Computed values

Compound & Space group & Functional & Remark & E_form [eV atom⁻¹] \\
\hline
trigonal MgCd3STe3 & P3m1 & r²SCAN & - & -0.8 \\
tetragonal Co2FePd5 intermetallic & I4/mmm & HSE06 & - & -0.4 \\
trigonal Pb6SSeTe4 & P3m1 & rVV10 & - & -0.5 \\
trigonal cobalt iridium silicide CoIr2Si6 & P-3m1 & HSE06 & doubtful: it includes the strain energy of another functional's geometry & -0.5 \\
tetragonal Sc2RhPd intermetallic & P4/mmm & r²SCAN+rVV10 & - & -1.0 \\
OsIr3 & Cmmm & PET-MAD-S 1.6 (machine-learned potential) & - & 0.1 \\
RbKLiBi & P21/m & WC & - & -0.4 \\
rhombohedral vanadium molybdenum oxide VMoO2 & R-3m & r²SCAN & - & -1.7 \\
orthorhombic Ag4Al intermetallic & Immm & r²SCAN & - & 0.0 \\
cubic palladium germanide PdGe & P213 & HSE06 & - & -0.4 \\
tetragonal BaAgGa intermetallic & P4/nmm & PBEsol+D3(BJ) & doubtful: it includes the strain energy of another functional's geometry & -0.3 \\
tetragonal Y2Zr2GeSi & P4mm & SOGGA11 & - & -0.8 \\
monoclinic rubidium potassium sulfide Rb5K3S4 & Pm & PET-MAD-S 1.6 (machine-learned potential) & - & -1.2 \\
triclinic ZnInGaSe2STe & P1 & optB88-vdW & - & -0.6 \\
orthorhombic La2ZnCd intermetallic & Pmm2 & r²SCAN+rVV10 & - & -0.3 \\
Cu5Ge & Cmmm & SevenNet-0 (machine-learned potential) & - & 0.0 \\
tetragonal copper tin antimonide Cu5SnSb & P4/mmm & LDA & - & 0.1 \\
tetragonal Cs2LiOCl & P4/mmm & r²SCAN & - & -1.7 \\
cubic RhSn2 intermetallic & Fm-3m & PBEsol & - & -0.5 \\
rhombohedral gallium bismuth telluride GaBiTe2 & R-3m & PET-OMat-S (machine-learned potential) & - & -0.2 \\
trigonal Ti2S3Te & P3m1 & LDA & doubtful: it includes the strain energy of another functional's geometry & -1.3 \\
NbAu & P4/mmm & PET-OMat-S (machine-learned potential) & - & -0.1 \\
trigonal hafnium platinum selenide Hf2PtSe6 & P-3m1 & MS0 & doubtful: it includes the strain energy of another functional's geometry & -1.0 \\
rhombohedral In5Al3As4Sb4 & R3m & MS-PBEl & doubtful: it includes the strain energy of another functional's geometry & -0.2 \\